Simulation summary

Within r2SCAN+rVV10 with HSE06 band edges, K2Se(110) deposited on InS(100) is found to have an E_v(K2Se) - E_v(InS) of 0.36 eV and an E_c(K2Se) - E_c(InS) of 1.43 eV.

a film of BaAl2O4(0001) on LiTa3O8(010) was studied in r2SCAN+rVV10, where its interfacial work of separation equals 1.88 J/m2, its shortest distance across the interface equals 1.81 Å and its interface dipole barrier equals -0.72 eV.

Within r2SCAN+rVV10, a film of YB4(100) on WN(10-10) is found to have an interfacial work of separation of 2.13 J/m2, a shortest distance across the interface of 1.53 Å and a ΔΦ (YB4 relative to WN) of -1.27 eV.

Within a dielectric-dependent hybrid with spin–orbit coupling, Sr0.5Pb0.5ZrO3/LaScO3 on Sr0.5Pb0.5ZrO3(001) is found to have an E_v(Sr0.5Pb0.5ZrO3) - E_v(LaScO3) of 0.704 eV, a theoretical band gap E_g of Sr0.5Pb0.5ZrO3 of 4.310 eV and a theoretical band gap E_g of LaScO3 of 6.066 eV.

a film of Na2S(111) on Fe3Al2Si3(001) was studied in r2SCAN+rVV10, where its interfacial work of separation equals 1.00 J/m2, its shortest distance across the interface equals 2.37 Å and its interface dipole barrier equals -3.13 eV.

Within r2SCAN+rVV10, Cu(111)/baddeleyite-type HfO2(001) is found to have an interlayer distance at the interface of 1.75 Å.

the BiOI/MoSi2N4 vdW heterojunction was studied in r2SCAN+rVV10 with HSE06 band edges (remark: this method failed a lab check: barrier for holes), where its E_v(MoSi2N4) - E_v(BiOI) equals 0.823 eV.

Within DFT-r2SCAN, Hf3Zr on amorphous SiO2 (remark: a learned potential made the glass) is found to have an effective work function of the metal on the dielectric of 3.770 eV, a Φ_m,vac (separated metal slab) of 3.429 eV and an unrelaxed W_ad of 3.833 J/m2.